compound & space group & method & E_form [eV per atom] \\
\hline
KPtBi & I4/mmm & r2SCAN+rVV10 & -0.26 \\